linear response in r²SCAN predicts that GaCuSr2 [Amm2] (spin-orbit: if heavy) has an electron-phonon coupling λ of 0.46.

linear response in r²SCAN gives Ti2Nb2C3 [R-3m] (spin-orbit: if heavy) an electron-phonon coupling λ of 0.27.

linear response in PBEsol gives NbThC2 [Pnma] an electron-phonon coupling λ of 0.39.

linear response in r²SCAN gives NbTiB2 [Amm2] an electron-phonon coupling λ of 0.32.

linear response in r²SCAN predicts that Mo2Si [Fddd] has an electron-phonon coupling λ of 0.41.

linear response in r²SCAN predicts that MnP-type rhodium monoarsenide has an electron-phonon coupling λ of 0.44.

linear response in r²SCAN predicts that Pd5Si2 [C2/c] has an electron-phonon coupling λ of 0.385.

linear response in r²SCAN predicts that Ga4NiDy [Cmcm] has an electron-phonon coupling λ of 0.43.

linear response in r²SCAN gives CuScSi [Pnma] (spin-orbit: if heavy) an electron-phonon coupling λ of 0.19.

linear response in PBEsol gives SmNi2As2 [P4/nmm] an electron-phonon coupling λ of 0.38.

linear response in r²SCAN predicts that Sc6Sb5Se [C2/m] has an electron-phonon coupling λ of 0.14.

linear response in r²SCAN gives osbornite (titanium nitride) an electron-phonon coupling λ of 0.75.

linear response in r²SCAN gives In4TiMg2 [I4/mmm] an electron-phonon coupling λ of 0.28.

linear response in r²SCAN predicts that Ti2CaN3 [P-3m1] has an electron-phonon coupling λ of 0.79.

linear response in PBEsol gives Lu2NS [P63/mmc] an electron-phonon coupling λ of 0.35.

linear response in r²SCAN gives NbTi4C4 [I4/m] an electron-phonon coupling λ of 0.47.